Calculated properties

Task: estimate the PBEsol result for the orthorhombic Pd5Co(100) surface in Cmmm, no. 65 (7.6 Å film) (remark: doubtful).
Answer: spin polarisation near the Fermi level -50.92 %

Task: estimate the SOGGA result for the rhombohedral PtCo2Ir(11-20) surface in R-3m, no. 166 (4.0 Å film) (remark: doubtful).
Answer: spin polarisation near the Fermi level -43.75 %

Task: estimate the PBEsol result for the tetragonal FeMn4Ta5(110) surface in P4/mmm, no. 123 (4.3 Å film) (remark: doubtful).
Answer: spin polarisation near the Fermi level -21.32 %

Task: estimate the PBEsol result for neutral Ni on the Ga site (Ni_Ga) (site 1 of 4) in tetragonal Ga10NiCe2 in I4/mmm, no. 139 (26-atom cell) (remark: doubtful).
Answer: spin polarisation near the Fermi level 47.63 % and net μ_spin per cell 2.576 μ_B

Task: estimate the GAM result for a P substitutional on O (P_O) in corundum-type V2O3 (1 in 24).
Answer: spin polarisation near the Fermi level 95.93 %, net μ_spin per cell 31 μ_B and maximum local spin moment 1.992 μ_B

Task: estimate the SCAN+rVV10 result for Heusler AlCo2Ta (remark: doubtful).
Answer: spin polarisation near the Fermi level 97.76 %

Task: estimate the PBEsol result for Sr2GdO4 in Pbam (remark: doubtful: differences from other cells or methods may come from unequal k-meshes, smearings or other settings).
Answer: spin polarisation near the Fermi level 93.73 %

Task: estimate the r2SCAN result for an In substitutional on Pd (In_Pd) in monoclinic Cu3Ni4Pd in P2/c, no. 13 (1 in 4) (remark: doubtful: the average over energy may be far from the value at the Fermi level itself, and can even change the other way).
Answer: spin polarisation near the Fermi level -58.87 %

Task: estimate the PBEsol result for tetragonal RhSc4Mg3 in P4/mmm, no. 123 (remark: doubtful).
Answer: spin polarisation near the Fermi level 4.24 %

Q: What does PBEsol give for Fe in I4/mmm (remark: doubtful)?
A: The spin polarisation near the Fermi level is -0.63 %.

Q: What does HSE06 give for Cd substituting for Zn in La2FeZnC in P4/mmm (1 in 6)?
A: The spin polarisation near the Fermi level is 11.22 %, the net μ_spin per cell is 12.27 μ_B and the maximum local spin moment is 2.787 μ_B.

Task: estimate the HSE06 result for the tetragonal Ga3V(100) surface in I4/mmm, no. 139 (3.7 Å film) (remark: doubtful).
Answer: spin polarisation near the Fermi level -16.51 %

Task: estimate the r2SCAN result for Y substituting for Sc in ScCu2O4 in C2/c (1 in 4).
Answer: spin polarisation near the Fermi level 48.49 %, net μ_spin per cell 3.999 μ_B and maximum local spin moment 0.573 μ_B

Q: What does r2SCAN give for a (10-10) film of CrIr5 (about 12 Å thick ({11-20} on the underlying hexagonal axes), with Co for the outermost Ir)?
A: The spin polarisation near the Fermi level is -2.57 % and the maximum local spin moment is 2.625 μ_B.

Task: estimate the r2SCAN result for the (110) surface of HfTa2Mn3 in P4/mmm (8.6 Å film).
Answer: spin polarisation near the Fermi level -49.53 % and maximum local spin moment 3.051 μ_B

Q: What does r2SCAN give for a Cu substitutional on Co (Cu_Co) in tetragonal CoSr2O2Cl2 in I4/mmm, no. 139 (1 in 5)?
A: The spin polarisation near the Fermi level is -25.67 %, the net μ_spin per cell is 11 μ_B and the maximum local spin moment is 2.492 μ_B.

Task: estimate the BEEF-vdW result for a Mn substitutional on Sc (Mn_Sc) in trigonal Al2ScSi2 in P-3m1, no. 164 (7.14% Mn).
Answer: spin polarisation near the Fermi level -4.84 %, net μ_spin per cell 3.914 μ_B and maximum local spin moment 3.753 μ_B

Task: estimate the LDA result for the hexagonal Co7Fe(11-20) surface in P-6m2, no. 187 (3.7 Å film).
Answer: spin polarisation near the Fermi level -83.26 % and maximum local spin moment 2.847 μ_B

Q: What does r2SCAN give for the tetragonal Au2MnMg(110) surface in P4/mmm, no. 123 (6.8 Å film) (remark: doubtful)?
A: The spin polarisation near the Fermi level is -32.29 %.

Task: estimate the BEEF-vdW result for a neutral C monovacancy (V_C) in tetragonal CoLaC in P4_2/mmc, no. 131 (24-atom cell).
Answer: spin polarisation near the Fermi level -16.23 %, net μ_spin per cell 3.286 μ_B and maximum local spin moment 1.101 μ_B

Task: estimate the r2SCAN result for a (001)-oriented film of Al8Rh2Fe (about 11 Å thick (on the ordered crystal's own axes)) (remark: not the ground state; doubtful).
Answer: spin polarisation near the Fermi level 1.99 %

Q: What does r2SCAN+rVV10 give for orthorhombic MoNbV2Te8 in Pmm2, no. 25 (remark: doubtful: the cells may be in different spin or electronic states, so their differences needn't come from the stated change)?
A: The spin polarisation near the Fermi level is 9.88 %.

Q: What does r2SCAN give for a Zr substitutional on Er (Zr_Er) in cubic Pt2Er in Fd-3m, no. 227 (1 in 8) (remark: not the ground state)?
A: The spin polarisation near the Fermi level is -60.80 % and the maximum local spin moment is 2.771 μ_B.

Task: estimate the HSE06 result for monoclinic Cu3Pt4Cr in C2/m, no. 12 (remark: doubtful: the average over energy may be far from the value at the Fermi level itself, and can even change the other way).
Answer: spin polarisation near the Fermi level 14.25 %